Calculated properties

1. C6H4Cl2MnN2 in P21/c: hybrid DFT (HSE06) calculated minimum direct band gap 3.42 eV
2. triclinic Mg2B2O5: DFT (r2SCAN) r²SCAN bandgap excluding SOC 6.04 eV
3. Y3Sc2Cu3 in Immm: DFT (r2SCAN) B_0 68 GPa
4. TiZn2Sn in P4/mmm: DFT (r2SCAN) ⟨V_Bader⟩(Ti) 11.8 Å3, ⟨V_Bader⟩(Zn) 15.9 Å3, ⟨V_Bader⟩(Sn) 22.6 Å3
5. Mg3GaAl in Immm: DFT (r2SCAN) ε_2^inter(0.5 eV) 99, ε_2^inter(0.75 eV) 64, ε_2^inter(1 eV) 62, ε_2^inter(1.25 eV) 54, ε_2^inter(1.5 eV) 52, ε_2^inter(2 eV) 31
6. Zr3O2 in R-3c: DFT (r2SCAN) real part ε_1 of the complex permittivity for 633 nm light 0.77, imaginary relative permittivity (2nk) at 633 nm 18
7. YZn6Ga2 in P4/mmm: DFT (r2SCAN) shear elastic modulus 44.6 GPa, Young's modulus 114 GPa, Poisson's ratio 0.28, mass density 7.03 g/cm3, modulus of hydrostatic compression 87.0 GPa, universal anisotropy factor A_U 0.22
8. TlSr2Al2F11 in I4/mmm: DFT (r2SCAN) principal component of the electric field gradient at the thallium site -3.89 ×10²¹ V/m², Tl quadrupolar asymmetry parameter η_Q 0.00, principal component of the electric field gradient at the strontium site -1.04 ×10²¹ V/m², Sr quadrupolar asymmetry parameter η_Q 0.00, magnitude of C_Q(Sr) 7.66 MHz, highest pure quadrupole resonance frequency of strontium 1.28 MHz
9. scheelite-type YCrO4: hybrid DFT (HSE06) calculated minimum direct band gap 2.61 eV
10. BPS4 in I222: r²SCAN+rVV10 effective mass of electrons 1.00 mₑ
11. half-Heusler MnIrSb: DFT (r2SCAN) real part ε_1 of the complex permittivity for 633 nm light 8.0, imaginary relative permittivity (2nk) at 633 nm 13
12. alpha-La: DFT (r2SCAN) real part ε_1 of the complex permittivity for 633 nm light -18, imaginary relative permittivity (2nk) at 633 nm 24
13. Ca3Te2 in R-3m: r²SCAN+rVV10 mean Bader charge on calcium atoms 1.03 e, mean Bader charge on tellurium atoms -1.55 e
14. Co-Cl boracite (Co3B7O13Cl) in R3c: r²SCAN+U VB1–VB2 splitting in the spin channel of the VBM 0.01 eV
15. Ac6PuO12 in R-3: hybrid DFT (HSE06) calculated minimum direct band gap 2.70 eV
16. YMnFeSi2 in I-4m2: DFT (r2SCAN) total magnetic moment per atom 0.0 Bohr magnetons per atom
17. V2W4Mo in P1: DFT (r2SCAN) elastic constant C44 124 GPa, elastic constant C55 109 GPa, elastic constant C66 120 GPa, elastic constant C14 3.6 GPa, elastic constant C15 -9.8 GPa, elastic constant C16 -26.8 GPa
18. Ag7Zn3 in C2/m: DFT (r2SCAN) reflectance at 450 nm 66 %, reflectance at 550 nm 79 %, reflectance at 633 nm 90 %, reflectance at 650 nm 91 %
19. Na2Th(PO4)2 in C2/c: hybrid DFT (HSE06) calculated E_gap 6.9 eV
20. RbAgCeCl6 in P-31c: r²SCAN+rVV10 number of 4p electrons per rubidium atom in filled states 6.0, rubidium 4p band centre (filled states only, valence band top at zero) -9.29 eV, number of 4d electrons per silver atom in filled states 9.9, silver 4d band centre (filled states only, valence band top at zero) -1.61 eV, number of 5d electrons per cerium atom in filled states 1.9, number of 4f electrons per cerium atom in filled states 1.0
21. TlHg3As2Cl3 in Pbcm: r²SCAN with spin–orbit coupling r2SCAN+SOC band gap 1.51 eV
22. Ca3Fe2(SeO3)6 in R-3c: r²SCAN+U atomic volume 14 Å3/atom
23. SrAgBiTe3 in P21/m: r²SCAN with spin–orbit coupling spin-splitting energy ΔE (VB) 0.00 meV, linear-in-k valence-band spin-splitting parameter 0.00 eV Å, magnitude of the conduction-band spin splitting 0.00 meV, linear spin-splitting coefficient of the conduction band 0.00 eV Å
24. Sc2ZnGe2 in P4/mbm: DFT (r2SCAN) real part ε_1 of the complex permittivity for 633 nm light 8.6, imaginary relative permittivity (2nk) at 633 nm 18
25. Mn2ZrAl in Fm-3m: DFT (r2SCAN) elastic constant C11 119 GPa, elastic constant C12 69.3 GPa, elastic constant C44 78.5 GPa
26. LaMg2Pd4Zn in R-3m: DFT (r2SCAN) reflectance at 450 nm 49 %, reflectance at 550 nm 58 %, reflectance at 633 nm 71 %, reflectance at 650 nm 72 %
27. MgAg6Ga in P-1: DFT (r2SCAN) real part ε_1 of the complex permittivity for 633 nm light -20, imaginary relative permittivity (2nk) at 633 nm 8.4
28. NiFeCl5 in C2/c: hybrid DFT (HSE06) calculated minimum direct band gap 2.50 eV
29. Cd5(PO4)3Cl in P63/m: DFT (r2SCAN) ⟨V_Bader⟩(Cd) 14.2 Å3, ⟨V_Bader⟩(P) 2.8 Å3, ⟨V_Bader⟩(O) 13.6 Å3, ⟨V_Bader⟩(Cl) 24.2 Å3
30. Sc3InO in Cmcm: DFT (r2SCAN) N_3d(E_F) of Sc in states/(eV·Sc atom) 0.89, N_5s(E_F) of In in states/(eV·In atom) 0.017, N_5p(E_F) of In in states/(eV·In atom) 0.17, N_2p(E_F) of O in states/(eV·O atom) 0.021
31. Sc3Ni2In3 in P-62m: DFT (r2SCAN) color coordinate L* 77, a* -3, CIELAB b* 2, C*_ab 3
32. Mn3Ni12Si in P4/mmm: DFT (r2SCAN) saturation magnetization 1.15 T, P(E_F) -28 %